Simulation summary

Within r2SCAN+rVV10, tetragonal RbPuTe4 [P4/nbm] is found to have a band centre from the valence band top (filled shells, Te 5s) of -10.72 eV, an electrons per atom (filled shells, Te 5p) of 4.3 and a band centre from the valence band top (filled shells, Te 5p) of -2.27 eV.
monoclinic CsTlCuCl6 [C2] was studied in r2SCAN+U+rVV10, where its band centre from the valence band top (filled shells, Cu 3d) equals -3.24 eV, its electrons per atom (filled shells, Cl 3p) equals 5.5 and its band centre from the valence band top (filled shells, Cl 3p) equals -1.55 eV.
Within r2SCAN+rVV10, monoclinic Ba2Cu2NpSe5 [C2/m] is found to have a band centre from the valence band top (filled shells, Np 5f) of -1.11 eV, an electrons per atom (filled shells, Se 4p) of 4.9 and a band centre from the valence band top (filled shells, Se 4p) of -2.74 eV.
Within r²SCAN, orthorhombic LaCrSe3 [Pnma] is found to have a band centre from the valence band top (filled shells, Se 4p) of -3.18 eV.
Within r2SCAN+rVV10, rhombohedral RbLi2AcI6 [R-3] is found to have a band centre from the valence band top (filled shells, I 5p) of -0.98 eV.
Within r2SCAN+rVV10, orthorhombic MgSnAsP [I2_12_12_1] is found to have a band centre from the valence band top (filled shells, As 4p) of -1.97 eV, an electrons per atom (filled shells, P 3p) of 4.2 and a band centre from the valence band top (filled shells, P 3p) of -2.16 eV.
EuMg2Bi2 [P-3m1] was studied in r2SCAN+rVV10, where its band centre from the valence band top (filled shells, Bi 6p) equals -2.75 eV.
RbLiPu2S4 [Cmcm] was studied in r²SCAN, where its band centre from the valence band top (filled shells, S 3p) equals -3.06 eV.
Within r2SCAN+rVV10, monoclinic Cs2SrThSe4 [P2/m] is found to have a band centre from the valence band top (filled shells, Se 4p) of -1.18 eV.
CsBaAcCl6 [P-31c] was studied in r2SCAN+rVV10, where its band centre from the valence band top (filled shells, Ac 5f) equals -0.54 eV, its electrons per atom (filled shells, Cl 3p) equals 5.6 and its band centre from the valence band top (filled shells, Cl 3p) equals -0.64 eV.
Within r2SCAN+rVV10, monoclinic TlLuGeTe3 [P2_1/m] is found to have a band centre from the valence band top (filled shells, Te 5p) of -2.29 eV.
Within r2SCAN+rVV10, cubic Fr2LaAgBr6 [Fm-3m] is found to have a band centre from the valence band top (filled shells, Br 4p) of -1.87 eV.
trigonal LiAgCeCl6 [P-31c] was studied in r2SCAN+rVV10, where its band centre from the valence band top (filled shells, Cl 3p) equals -2.27 eV.
Within r²SCAN, triclinic La6CrGe2S14 [P1] is found to have a band centre from the valence band top (filled shells, Ge 4s) of -11.34 eV, an electrons per atom (filled shells, Ge 4p) of 2.1, an electrons per atom (filled shells, S 3p) of 4.6 and a band centre from the valence band top (filled shells, S 3p) of -3.50 eV.
Within r2SCAN+rVV10, orthorhombic Ba2Si2Te5 [Pna2_1] is found to have a band centre from the valence band top (filled shells, Te 5p) of -1.99 eV.